First-principles data

beta-gallium oxide, (100)-oriented surface, 6.0 Å slab by LDA (remark: doubtful: it includes the strain energy of another functional's geometry) -> surface energy γ 0.85 J/m^2
beta-diplatinum silicide, (10-10)-oriented surface, 11.2 Å slab by PBEsol -> surface energy γ 1.76 J/m^2
tantalum pentoxide (Cmmm), (010)-oriented surface, 12.9 Å slab by LDA -> surface energy γ 0.91 J/m^2
w-aluminum nitride, (10-10)-oriented surface, 16.2 Å slab by revTPSS (remark: doubtful: it includes the strain energy of another functional's geometry) -> surface energy γ 2.31 J/m^2
ordered Al0.75Ga0.25P (Cm), (010)-oriented surface, 7.7 Å slab by PET-MAD-S 1.6 (machine-learned potential) -> surface energy γ 0.88 J/m^2
beta-gallium nitride, (110)-oriented surface, 8.0 Å slab by BLYP -> surface energy γ 1.52 J/m^2
silicon carbide (Cm), (010)-oriented surface, 7.2 Å slab by RPBE (remark: doubtful: it includes the strain energy of another functional's geometry) -> surface energy γ 0.79 J/m^2 [expt.: SiC (hexagonal, P63mc): mean surface energy = 3 J/m²]
CuAl2-type iron digermanide, (101)-oriented surface, 3.7 Å slab by PBE (remark: not the ground state; doubtful: it includes the strain energy of another functional's geometry) -> surface energy γ 1.05 J/m^2
PbSiC2 (P3m1), (11-20)-oriented surface, 6.8 Å slab by PET-OMat-S+D3(BJ) (machine-learned potential) -> surface energy γ 1.33 J/m^2
2H-gallium antimonide, (11-20)-oriented surface, 8.6 Å slab by revPBE (remark: doubtful: it includes the strain energy of another functional's geometry) -> surface energy γ 0.29 J/m^2
α-PdBi2, (010)-oriented surface, 6.4 Å slab by PBEsol -> surface energy γ 0.70 J/m^2
CrTiN2 (P4/mmm), (110)-oriented surface, 8.3 Å slab by PET-OMat-S (machine-learned potential) -> surface energy γ 0.88 J/m^2
Pb3Sn2Se2Te3 (Imm2), (010) surface, 6.3 Å film by PBEsol -> surface energy γ 0.17 J/m^2
α-quartz silica (P3221), (0001)-oriented surface, 5.5 Å slab by LDA (remark: doubtful: it includes the strain energy of another functional's geometry) -> surface energy γ 2.63 J/m^2 [expt.: SiO2 (quartz, P3121): mean surface energy = 0.78 J/m² (powder)]
Al2GaSb2As (Imm2), (100)-oriented surface, 6.4 Å slab by r²SCAN+D3(BJ) (remark: doubtful: it includes the strain energy of another functional's geometry) -> surface energy γ 0.80 J/m^2
BiInAg (Imm2), (010)-oriented surface, 6.3 Å slab by r2SCAN (remark: doubtful: it includes the strain energy of another functional's geometry) -> surface energy γ 0.46 J/m^2
In3AsSb2 (P-3m1), (11-20)-oriented surface, 4.1 Å slab by SevenNet-0 (machine-learned potential) -> surface energy γ 0.19 J/m^2
FeCo6 (R-3m), (11-20) surface, 3.7 Å film by MEAM (force field) -> surface energy γ 2.17 J/m^2
Ti (P6/mmm), (11-20) surface, 4.5 Å film by MEAM (force field) -> surface energy γ 2.03 J/m^2 [expt.: Ti (phase not stated): mean surface energy = 1.69 J/m² (at melting point)]
Sn2Zr (Fddd), (010)-oriented surface, 12.1 Å slab by r2SCAN (remark: doubtful: it includes the strain energy of another functional's geometry) -> surface energy γ 1.13 J/m^2
Ga2InPAs2 (P3m1), (11-20)-oriented surface, 6.2 Å slab by r2SCAN -> surface energy γ 0.68 J/m^2
Ta2BP (R-3m), (11-20)-oriented surface, 6.7 Å slab by PBE (remark: doubtful: it includes the strain energy of another functional's geometry) -> surface energy γ 2.51 J/m^2
rock-salt CaS (Fm-3m), (001) surface, 11.3 Å film by PBEsol -> surface energy γ 0.49 J/m^2
niobium phosphide (I41md), (110)-oriented surface, 3.5 Å slab by WC (remark: doubtful: it includes the strain energy of another functional's geometry) -> surface energy γ 2.36 J/m^2